{"compound": "BaTiO₃ in the perovskite structure with 1 vacant Ti site and 2 vacant O sites for every 8 formula units", "system": "clamped single-domain crystal at 0 K, lowest-energy atomic arrangement found, optimized at zero stress, space group Cm, referred to pseudocubic axes a ≤ b ≤ c", "method": "PBEsol", "remark": "the same calculation in r2SCAN+rVV10 missed its lab check; the cell is polar, so this may be a frozen ferroelectric's response", "mean static permittivity": 71.7, "static permittivity along a": 87.5, "static permittivity along b": 87.5, "static permittivity along c": 40.2}
{"compound": "rutile TiO2 with 2 Al for Ti and 1 O vacancy in 8 formula units", "system": "lowest arrangement found, (101) film at +2% biaxial strain, space group P1, the ideal rutile cell's axes, single domain at 0 K and fixed strain", "method": "PBEsol", "remark": "the same calculation in r2SCAN+rVV10 missed its lab check; the cell is polar, so this may be a frozen ferroelectric's response; undoped rutile TiO2 comes out much too soft", "mean static permittivity": 50.3, "static permittivity normal to the film": 73.1, "static permittivity along a": 28.0, "static permittivity along b": 29.3, "static permittivity along c": 93.6}
{"compound": "polar orthorhombic (Pca21) ZrO2 with Ti on 12.5% of the cation sites", "system": "(111) film at 0% biaxial strain, one quasi-random Zr28Ti4O64 cell", "method": "r²SCAN", "remark": "not checked against measurements", "mean static permittivity (at fixed strain)": 32.9, "static permittivity normal to the film (at fixed strain)": 33.2, "mean optical permittivity": 5.22, "static permittivity along the long axis a (at fixed strain)": 24.4, "static permittivity along b (at fixed strain)": 35.7, "static permittivity along the polar axis c (at fixed strain)": 38.6}
{"compound": "monoclinic (P21/c) ZrO₂ with La on 3.12% and Y on 3.12% of cation sites and compensating vacancies on 1.56% of O sites", "system": "0 GPa, Zr₃₀LaYO₆₃ quasirandom supercell, single configuration", "method": "LDA", "mean static permittivity (at fixed strain)": 19.7, "lowest principal static permittivity (at fixed strain)": 16.5, "middle principal static permittivity (at fixed strain)": 20.7, "highest principal static permittivity (at fixed strain)": 22.0}
{"compound": "monoclinic (P21/c) HfO2 with Y on 6.25% of the cation sites, compensating vacancies on 1.56% of the O sites and uncompensated vacancies on 1.56% of the O sites", "system": "stress-free, one quasi-random Hf30Y2O62 cell", "method": "HSE06", "remark": "not checked against measurements", "mean static permittivity (at fixed strain)": 17.0, "mean optical permittivity": 4.36, "lowest principal static permittivity (at fixed strain)": 14.5, "middle principal static permittivity (at fixed strain)": 17.5, "highest principal static permittivity (at fixed strain)": 18.9}
{"compound": "tetragonal (P42/nmc) Hf0.5Zr0.5O2 with Sr on 3.12% of the cation sites and compensating vacancies on 1.56% of the O sites", "system": "clamped to the polar phase's (111) plane at 0% biaxial strain, in its own lowest orientation, one quasi-random Zr16Hf15SrO63 cell", "method": "LDA", "remark": "the same calculation in r2SCAN+rVV10 missed its lab check", "mean static permittivity (at fixed strain)": 42.5, "static permittivity normal to the film (at fixed strain, with its fourfold axis at about 55° to the film's normal)": 44.1, "lowest principal static permittivity (at fixed strain)": 21.7, "middle principal static permittivity (at fixed strain)": 50.2, "highest principal static permittivity (at fixed strain)": 55.5}
{"compound": "HfO₂ in the tetragonal P42/nmc structure with Sc replacing 6.25% of the cations, charge-balanced by vacancies on 1.56% of the O sites", "system": "epitaxial constraint: polar phase (001), biaxial strain -2%, orientation of lowest energy for this phase, 1 SQS, Hf₃₀Sc₂O₆₃", "method": "r²SCAN", "remark": "the same calculation in r2SCAN+rVV10 missed its lab check", "mean static permittivity (at fixed strain)": 50.3, "static permittivity normal to the film (at fixed strain, with its fourfold axis in the film's plane)": 75.9, "lowest principal static permittivity (at fixed strain)": 17.9, "middle principal static permittivity (at fixed strain)": 54.3, "highest principal static permittivity (at fixed strain)": 78.8}
{"compound": "P21/c Hf₀.₅Zr₀.₅O₂ with 3.12% of the cations replaced by Be, charge-balanced by O vacancies at 1.56% site concentration", "system": "epitaxial constraint: polar phase (111), biaxial strain 0%, orientation of lowest energy for this phase, 1 SQS, Zr₁₆Hf₁₅BeO₆₃", "method": "LDA", "remark": "not checked against measurements; the monoclinic phase is strongly distorted", "mean static permittivity (at fixed strain)": 25.3, "static permittivity normal to the film (at fixed strain, with its long axis at about 55° to the film's normal, its twofold axis at about 55° to the film's normal and the normal within its acute angle)": 23.5, "mean optical permittivity": 5.08, "lowest principal static permittivity (at fixed strain)": 17.6, "middle principal static permittivity (at fixed strain)": 24.0, "highest principal static permittivity (at fixed strain)": 34.4}